We ran r2SCAN+rVV10 on a free-standing (1̄11) slab of monoclinic (P21/c) Hf₀.₅Zr₀.₅O₂ with 3 cation layers (Hf and Zr in alternate planes, with 4 × (O replaced by 2 F) on each face per 44 Å² cell) (remark: not checked against measurements) and found that its mean bond length of O bound to 3 cations (at the face with the lower vacuum level) is 2.06 Å, its mean Bader charge of O bound to 3 cations (at the face with the lower vacuum level) is -1.26 e, its mean bond length of O bound to 4 cations (at the face with the lower vacuum level) is 2.20 Å and its mean Bader charge of O bound to 4 cations (at the face with the lower vacuum level) is -1.33 e.

We ran r2SCAN+rVV10 on a free-standing HfO₂ slab (parent phase: polar orthorhombic Pca21, orientation: (001), cation layers: 6) (polar axis c, with 3 H2O taken up on each face per 26 Å² cell, faces named by its polarization as cut) (remark: not checked against measurements; the film left that phase as it relaxed, and what it became depends on the search) and found that its mean bond length of O bound to 3 cations (at the polarization's positive face) is 2.07 Å and its mean Bader charge of O bound to 3 cations (at the polarization's positive face) is -1.29 e.